Calculated properties

Task: estimate the LC-ωPBE-D3(BJ)/SMD//B3LYP-D4 with no outer waters and a literature proton hydration energy result for the aqueous half-reaction [As(C6H4O2)(OH)4]⁻ + 2 e⁻ ⇌ [AsO2(C6H4O2)]³⁻ + 2 H2O (ligand, in any protonation state: catecholate) (remark: the same calculation in ωB97M-V/SMD missed its lab check; the method's mean absolute error on like measurements is 0.44 V).
Answer: standard potential E° vs. SHE -1.02 V

Task: estimate the PBEsol on HSE06 geometries result for an O vacancy with added F (charge +1; 5.1 Å into the amorphous Al2O3 from the interface; nearest its centre are F at 0.0 Å, Al at 1.8 Å and Al at 2.0 Å) in a stack of a-Al$_{2}$O$_{3}$ on a-In$_{3}$GaZn$_{2}$O$_{8}$ (remark: atoms' shifts narrowly missed their lab check; one small model of the interface).
Answer: initial-state contribution to the defect-induced Al 2p binding-energy shift of an atom 1.8 Å from the defect's center 0.72 eV, initial-state contribution to the defect-induced Al 2p binding-energy shift of an atom 2.0 Å from the defect's center 0.42 eV, initial-state contribution to the defect-induced Al 2p binding-energy shift of an atom 2.5 Å from the defect's center 0.60 eV, initial-state contribution to the defect-induced O 1s binding-energy shift of an atom 2.5 Å from the defect's center 0.62 eV, initial-state contribution to the defect-induced Al 2p binding-energy shift of an atom 2.6 Å from the defect's center 0.46 eV and initial-state O 1s BE shift due to the defect for the atom with the lower of 2 distinct values 2.6 Å from its center 0.25 eV